Task: estimate the DFT-PBEsol result for TaZrN<sub>3</sub> (Cmcm).
Answer: rigidity modulus 155 GPa and elastic modulus (E) 392 GPa

Q: What does DFT-r2SCAN give for AlTcTi<sub>2</sub> (P4/mmm)?
A: The mass per unit volume is 5.92 g/cm³, the E<sub>compound</sub> − E<sub>competing</sub> phases is -27 meV/atom and the density of states at the Fermi level is 0.35 per eV per atom.

Q: What does PBEsol against the same mixture relaxed again give for Cu<sub>4</sub>Ba<sub>3</sub>Si<sub>2</sub> (Cmmm) (compare: mixture)?
A: The PBEsol energy relative to the mixture of competing phases is 123 meV/atom.

Q: What does DFT-r2SCAN give for Al<sub>6</sub>Ga<sub>3</sub>CdHg<sub>3</sub>Pt<sub>3</sub>Ir<sub>8</sub>(001) surface (Pmm2)?
A: The specific surface energy is 0.37 J/m².

Task: estimate the r2SCAN+rVV10 result for Ca2NiO3Br (P4/nmm).
Answer: mass per unit volume 4.32 g/cm³, E<sub>compound</sub> − E<sub>competing</sub> phases 27 meV/atom, cohesive energy per atom 5.08 eV atom⁻¹ and density of states at the Fermi level 0.15 per eV per atom

Q: What does r2SCAN+rVV10 give for Ba3BeO4 (R-3c)?
A: The ΔE<sub>f</sub> is -2.92 eV atom⁻¹.

Q: What does DFT-r2SCAN give for Ta<sub>2</sub>CaO<sub>6</sub>(010) surface (Pbcn)?
A: The specific surface energy is 1.08 J/m².

Q: What does HSE06 with spin-orbit coupling give for SnAs (C2/m)?
A: The computed band gap is 0.51 eV.